DFT results

With transition-state theory on r²SCAN+rVV10, we obtain for the reaction Ru(chd)(CO)3 → Ru(chd)(CO)2* + CO* (Ru(chd)(CO)3 = tricarbonyl(1,3-cyclohexadiene)ruthenium) at a full inhibitor layer of 3-hexyne (bound by hexyne → C6H9* + ½ H2; 3.2 per nm²) on clean ruthenium (0001) surface (supercell area 1.57 nm², p$_{gas}$ = 10 Pa) (remark: not checked against measurements; a higher saddle may lie on the way; from a constrained structure, not a true saddle; with estimated vibrations) an Arrhenius activation energy at 250 °C, relative to the adsorbed state of 1.40 eV, a log₁₀ of the Arrhenius prefactor for the surface reaction starting from the adsorbed state, in s⁻¹, at 250 °C of 10.2, a log10 of the forward rate constant from the adsorbed state (s⁻¹) at 250 °C of -3.2, a decadic logarithm of the reverse reaction rate constant, k in s⁻¹, at 250 °C of -2.1 and a log10 of the reactive sticking coefficient at 250 °C of -17.3.
With transition-state theory on rev-vdW-DF2//r²SCAN+rVV10, we obtain for the reaction O-H* + MoCl5 → O-MoCl4* + HCl at a full inhibitor layer of butyl(dimethylamino)dimethylsilane (bound by SiMe2(nBu)(NMe2) + H* → SiC6H15* + C2H7N; 2.1 per nm²), less one molecule per cell, on amorphous SiO$_{2}$ with 4.1 OH/nm² (supercell area 1.45 nm², p$_{gas}$ = 10 Pa) (remark: not checked against measurements; one patch of a glass that a learned potential made; the slab has a lower form; with estimated vibrations) an Arrhenius activation energy at 400 °C, relative to the adsorbed state of 0.58 eV, a log10 of the forward rate constant from the adsorbed state (s⁻¹) at 400 °C of 7.2, a decadic logarithm of the reverse reaction rate constant, k in s⁻¹, at 400 °C of 6.5, a −k$_{B}$ d ln k$_{des}$/d(1/T) of the gaseous product at 400 °C of 0.23 eV, a log10(k$_{des}$/s⁻¹) of the gaseous product at 400 °C of 12.6 and a log10 of the reactive sticking coefficient at 400 °C of -5.7.
Calculations on the reaction [C2H5O]* + Mo(NtBu)2(NMe2)2 → NMe2* + [C2H5O]Mo(NtBu)2(NMe2) (Mo(NtBu)2(NMe2)2 = bis(tert-butylimido)bis(dimethylamido)molybdenum) at a full inhibitor layer of ethanol (bound by EtOH + OH* → C2H5O* + H2O; 5.4 per nm²), less one molecule per cell, on amorphous Al$_{2}$O$_{3}$ with 7.2 OH/nm² (supercell area 1.11 nm², p$_{gas}$ = 10 Pa) with transition-state theory on r²SCAN+rVV10 (remark: not checked against measurements; crowded by its periodic images; from a constrained structure, not a true saddle; one patch of a glass that a learned potential made; the constraint may raise the top; the slab has a lower form; with estimated vibrations) yield an Arrhenius activation energy at 250 °C, relative to the adsorbed state of 1.77 eV, a log₁₀ of the Arrhenius prefactor for the surface reaction starting from the adsorbed state, in s⁻¹, at 250 °C of 8.1 and a log10 of the forward rate constant from the adsorbed state (s⁻¹) at 250 °C of -9.0.
With transition-state theory on optB88-vdW//r²SCAN+rVV10, we obtain for the reaction Mo(NMe2)4 → C8H23MoN4* + H* (by C-H scission; Mo(NMe2)4 = tetrakis(dimethylamido)molybdenum) on bare C54-TiSi2(001) (1.57 nm² cell, gas at 10 Pa) (remark: r2SCAN+rVV10 missed its lab check on sticking probabilities; other bonds change too; the slab has a lower form) an Arrhenius activation energy at 250 °C, relative to the adsorbed state of 0.60 eV, a log10 of the forward rate constant from the adsorbed state (s⁻¹) at 250 °C of 6.5, a decadic logarithm of the reverse reaction rate constant, k in s⁻¹, at 250 °C of 11.2 and a log10 of the reactive sticking coefficient at 250 °C of 0.0.
With transition-state theory on rev-vdW-DF2//r²SCAN+rVV10, we obtain for the reaction [C3H7O]* + HfCp(NMe2)3 → NMe2* + [C3H7O]Hf(C5H5)(NMe2)2 (HfCp(NMe2)3 = (cyclopentadienyl)tris(dimethylamido)hafnium) at a full inhibitor layer of isopropanol (bound by iPrOH + OH* → C3H7O* + H2O; 5.0 per nm²), less one molecule per cell, on amorphous HfO$_{2}$ with 6.7 OH/nm² (supercell area 1.19 nm², p$_{gas}$ = 10 Pa) (remark: not checked against measurements; from a constrained structure, not a true saddle; one patch of a glass that a learned potential made; with estimated vibrations) an Arrhenius activation energy at 250 °C, relative to the adsorbed state of 4.37 eV, a log10 of the forward rate constant from the adsorbed state (s⁻¹) at 250 °C of -34.0 and a log10 of the reactive sticking coefficient at 250 °C of -48.1.
Calculations on the reaction Si-H* + SiH3Cl → Si-Cl* + SiH4 on H-terminated Si(110) (one H per top-layer Si atom) (supercell area 1.25 nm², p$_{gas}$ = 10 Pa) with transition-state theory on ωB97M-V//r²SCAN+rVV10 (remark: r2SCAN+rVV10 missed its lab check on sticking probabilities) yield an Arrhenius activation energy at 250 °C, relative to the adsorbed state of 2.01 eV, a log10 of the forward rate constant from the adsorbed state (s⁻¹) at 250 °C of -8.0, a decadic logarithm of the reverse reaction rate constant, k in s⁻¹, at 250 °C of -9.0 and a log10 of the reactive sticking coefficient at 250 °C of -21.2.
Calculations on the reaction [C4H9S]* + Ru(tmm)(CO)3 → [C4H9S]Ru(tmm)(CO)2* + CO (Ru(tmm)(CO)3 = tricarbonyl(trimethylenemethane)ruthenium) at a full inhibitor layer of butanethiol (bound by BuSH + OH* → C4H9S* + H2O; 2.7 per nm²), less one molecule per cell, on amorphous TiO2 with 4.1 OH per nm² (1.46 nm² cell, gas at 10 Pa) with transition-state theory on HSE06-D3(BJ)//r²SCAN+rVV10 (remark: not checked against measurements; from a constrained structure, not a true saddle; one patch of a glass that a learned potential made; with estimated vibrations) yield an Arrhenius activation energy at 250 °C, relative to the adsorbed state of 0.98 eV, a log10 of the forward rate constant from the adsorbed state (s⁻¹) at 250 °C of 3.7, a decadic logarithm of the reverse reaction rate constant, k in s⁻¹, at 250 °C of 8.8 and a log10 of the reactive sticking coefficient at 250 °C of -8.3.
Calculations on the reaction HfCp(NMe2)3 → C11H22HfN3* + H* (by C-H scission; HfCp(NMe2)3 = (cyclopentadienyl)tris(dimethylamido)hafnium) at a full inhibitor layer of trimethoxy(phenyl)silane (bound by SiPh(OMe)3 → SiC9H13O3* + ½ H2; 1.3 per nm²), less one molecule per cell, on clean tungsten (110) surface (supercell area 1.48 nm², p$_{gas}$ = 10 Pa) with transition-state theory on optB88-vdW//r²SCAN+rVV10 (remark: not checked against measurements; an unconfirmed saddle; with estimated vibrations) yield an Arrhenius activation energy at 250 °C, relative to the adsorbed state of 0.55 eV, a log10 of the forward rate constant from the adsorbed state (s⁻¹) at 250 °C of 7.8 and a log10 of the reactive sticking coefficient at 250 °C of -0.4.
Calculations on the reaction N-H* + SiMe2(tBu)(NMe2) → N-SiMe2(tBu)* + HNMe2 (SiMe2(tBu)(NMe2) = (tert-butyl)(dimethylamino)dimethylsilane) on a-Si$_{3}$N$_{4}$ with an areal density of 4.3 per nm² for NH$_{2}$ and 4.3 per nm² for NH (supercell area 1.16 nm², p$_{gas}$ = 10 Pa) with transition-state theory on optB88-vdW//r²SCAN+rVV10 (remark: r2SCAN+rVV10 missed its lab check on sticking probabilities; its edge-sharing tetrahedra may be unusually reactive; one patch of a glass that a learned potential made; the slab has a lower form) yield an Arrhenius activation energy at 250 °C, relative to the adsorbed state of 1.56 eV, a log10 of the forward rate constant from the adsorbed state (s⁻¹) at 250 °C of -3.9, a decadic logarithm of the reverse reaction rate constant, k in s⁻¹, at 250 °C of -5.6 and a log10 of the reactive sticking coefficient at 250 °C of -15.2.
With transition-state theory on rev-vdW-DF2//r²SCAN+rVV10, we obtain for the reaction HfCl4 → HfCl3* + Cl* at a full inhibitor layer of butyl(dimethylamino)dimethylsilane (bound by SiMe2(nBu)(NMe2) → SiC8H20N* + ½ H2; 1.3 per nm²) on clean copper (111) surface (supercell area 1.48 nm², p$_{gas}$ = 10 Pa) (remark: not checked against measurements; from a constrained structure, not a true saddle; the top may be a constrained point on the way into the layer; with estimated vibrations) an Arrhenius activation energy at 250 °C, relative to the adsorbed state of 0.13 eV, a log10 of the forward rate constant from the adsorbed state (s⁻¹) at 250 °C of 10.8, a decadic logarithm of the reverse reaction rate constant, k in s⁻¹, at 250 °C of 10.4 and a lg(r$_{f}$ / s⁻¹) per site, reverse reaction excluded, T = 250 °C of 2.2.
Calculations on the reaction [C2H3O2]* + Mo(NtBu)2(NMe2)2 → NMe2* + [C2H3O2]Mo(NtBu)2(NMe2)* (Mo(NtBu)2(NMe2)2 = bis(tert-butylimido)bis(dimethylamido)molybdenum) at a full inhibitor layer of acetic acid (bound by AcOH → C2H3O2* + ½ H2; 5.6 per nm²), less one molecule per cell, on TiN (100), bare (supercell area 1.78 nm², p$_{gas}$ = 10 Pa) with transition-state theory on optB88-vdW//r²SCAN+rVV10 (remark: not checked against measurements; other bonds change too; with estimated vibrations) yield an Arrhenius activation energy at 250 °C, relative to the adsorbed state of 2.11 eV, a log10 of the forward rate constant from the adsorbed state (s⁻¹) at 250 °C of -11.7, a decadic logarithm of the reverse reaction rate constant, k in s⁻¹, at 250 °C of 0.3 and a lg(r$_{f}$ / s⁻¹) per site, reverse reaction excluded, T = 250 °C of -15.0.
With transition-state theory on rev-vdW-DF2//r²SCAN+rVV10, we obtain for the reaction [C4H9S]* + MoCl5 → Cl* + [C4H9S]MoCl4 at a full inhibitor layer of butanethiol (bound by BuSH + OH* → C4H9S* + H2O; 5.7 per nm²) on wurtzite CoO(0001) with 5.7 bridging OH per nm² (a model of cobalt's native oxide) (1.40 nm² cell, gas at 10 Pa) (remark: not checked against measurements; a higher saddle may lie on the way; from a constrained structure, not a true saddle; its electronic state is in doubt; this method nearly closes the oxide's gap; with estimated vibrations) an Arrhenius activation energy at 400 °C, relative to the adsorbed state of 2.30 eV, a log10 of the forward rate constant from the adsorbed state (s⁻¹) at 400 °C of -4.8 and a log10 of the reactive sticking coefficient at 400 °C of -17.1.
With transition-state theory on r²SCAN+rVV10, we obtain for the reaction O-H* + Ru(tmm)(CO)3 → O-Ru(CO)3(tmm·H)* (Ru(tmm)(CO)3 = tricarbonyl(trimethylenemethane)ruthenium) at a full inhibitor layer of trimethoxy(propyl)silane (bound by Si(nPr)(OMe)3 + H* → SiC5H13O2* + CH4O; 1.6 per nm²), less one molecule per cell, on amorphous Ta$_{2}$O$_{5}$ with 4.7 OH/nm² (supercell area 1.27 nm², p$_{gas}$ = 10 Pa) (remark: not checked against measurements; one patch of a glass that a learned potential made; the slab has a lower form; with estimated vibrations) an Arrhenius activation energy at 250 °C, relative to the adsorbed state of 1.08 eV, a log₁₀ of the Arrhenius prefactor for the surface reaction starting from the adsorbed state, in s⁻¹, at 250 °C of 12.8, a log10 of the forward rate constant from the adsorbed state (s⁻¹) at 250 °C of 2.4, a decadic logarithm of the reverse reaction rate constant, k in s⁻¹, at 250 °C of 0.6 and a lg(r$_{f}$ / s⁻¹) per site, reverse reaction excluded, T = 250 °C of -5.2.
Calculations on the reaction Mo(C6H6)2 → C12H11Mo* + H* (by C-H scission) at a full inhibitor layer of aniline (bound by aniline → C6H6N* + ½ H2; 2.6 per nm²), less one molecule per cell, on clean molybdenum (110) surface (supercell area 1.54 nm², p$_{gas}$ = 10 Pa) with transition-state theory on rev-vdW-DF2//r²SCAN+rVV10 (remark: not checked against measurements; with estimated vibrations) yield an Arrhenius activation energy at 250 °C, relative to the adsorbed state of 0.40 eV, a log10 of the forward rate constant from the adsorbed state (s⁻¹) at 250 °C of 9.2 and a decadic logarithm of the reverse reaction rate constant, k in s⁻¹, at 250 °C of 3.9.
With transition-state theory on rev-vdW-DF2//r²SCAN+rVV10, we obtain for the reaction OH* + BuPO3H2 → O2P(OH)Bu* + H2O (BuPO3H2 = butylphosphonic acid) on OH-terminated a-WO$_{3}$ (4.1 OH/nm²) as a model for tungsten native oxide (supercell area 1.46 nm², p$_{gas}$ = 10 Pa) (remark: this method missed its lab check on sticking probabilities; an upper limit; from a constrained structure, not a true saddle; one patch of a glass that a learned potential made; with estimated vibrations) an Arrhenius activation energy at 250 °C, relative to the adsorbed state of 1.13 eV, a log10 of the forward rate constant from the adsorbed state (s⁻¹) at 250 °C of 1.1 and a log10 of the reactive sticking coefficient at 250 °C of -3.7.